First-principles data

GeC₃O₈ [C2, #5], point defect B_C (site 2 of 2), 1 in 6 by DFT (r2SCAN) (remark: doubtful: it includes the strain energy of another functional's geometry) -> ΔE_sub -2.87 eV
AlB₄Sb₅ [Cm, #8], point defect Se_Sb (site 2 of 5), 1 in 15 by DFT-PBE -> ΔE_sub 1.17 eV
WSBr [F4̄3m, #216], point defect Nb_W, 1 in 8 by BLYP (remark: doubtful: it includes the strain energy of another functional's geometry) -> ΔE_sub -1.35 eV
SrPd₂Ge₂ [I4/mmm, #139], point defect Si_Ge, 1 in 10 by PET-MAD-S 1.6 (machine-learned potential) -> ΔE_sub -0.14 eV
MoReS₂Te₂ [Imm2, #44], point defect W_Mo, 1 in 4 by DFT (r2SCAN) -> ΔE_sub 0.47 eV
Ta3WN4 [P-6m2], Bi substituting for Ta (site 2 of 2), 1 in 12 by PET-MAD-S 1.6 (machine-learned potential) -> ΔE_sub 6.49 eV
TaW₂Si₆ [C2/m, #12], vanadium substituting for Ta, 1 in 5 by DFT (r2SCAN) -> ΔE_sub -0.01 eV
Ge₃Si₃N₈ [P6̄, #174], point defect In_Ge, 1 in 6 by DFT-PBEsol -> ΔE_sub 3.09 eV
fluorite-type lutetium dihydride, point defect Ti_Lu, 1 in 8 by PET-OMAD-S (machine-learned potential) -> ΔE_sub 0.66 eV
zirconium titanate [I4̄m2, #119], point defect In_Ti, 1 in 5 by DFT-PBE -> ΔE_sub 6.51 eV
MoNiP [P6̄2m, #189], point defect Sb_P (3-fold site), 1 in 9 by DFT-PBE -> ΔE_sub 2.90 eV
rhombohedral tricalcium silicate, point defect As_O (site 1 of 9), 1 in 15 by SevenNet-l3i5 (machine-learned potential) -> ΔE_sub 6.86 eV
Pt₅InSi [P4/mmm, #123], point defect C_Si, 1 in 4 by PET-OMat-S (machine-learned potential) -> ΔE_sub 4.75 eV
1T-hafnium disulfide, point defect Cl_S, 1 in 18 by r²SCAN+rVV10 -> ΔE_sub -0.04 eV
Mg₆SnPbO₂ [I4/mmm, #139], point defect S_O, 1 in 6 by r²SCAN+rVV10 (remark: doubtful: it includes the strain energy of another functional's geometry) -> ΔE_sub 3.09 eV
Ga2S2Te [I41md], Ge substituting for Ga, 1 in 12 by DFT (r2SCAN) -> ΔE_sub 2.04 eV
LiPd₇ [Fm3̄m, #225], point defect Ga_Li, 1 in 4 by DFT-PBEsol (remark: doubtful) -> ΔE_sub -0.71 eV
TiMoC [P3m1, #156], point defect N_C, 1 in 9 by DFT-PBE -> ΔE_sub -1.27 eV
diamond (carbon), point defect Si_C, 1 in 54 by DFT (r2SCAN) (remark: doubtful) -> ΔE_sub 4.26 eV
PtNi₃Al₄ [P4/mmm, #123], point defect Cu_Ni (site 1 of 2), 1 in 12 by SevenNet-0 (machine-learned potential) -> ΔE_sub 0.70 eV
cesium silver bismuth chloride double perovskite [Fm3̄m, #225], point defect Si_Bi, 1 in 4 by DFT-PBE -> ΔE_sub 1.35 eV
GeBi₂Te₄ [R3̄m, #166], point defect Br_Te (3-fold site), 1 in 16 by SevenNet-0 (machine-learned potential) (remark: doubtful: it includes the strain energy of another functional's geometry) -> ΔE_sub -0.70 eV
germanium nitride [I4̄3d, #220], point defect O_N, 1 in 16 by MACE-MPA-0 (machine-learned potential) -> ΔE_sub -1.95 eV
SnSiGe₂ [P4̄m2, #115], point defect As_Ge, 1 in 16 by r²SCAN+SOC (remark: doubtful: it includes the strain energy of another functional's geometry) -> ΔE_sub 0.43 eV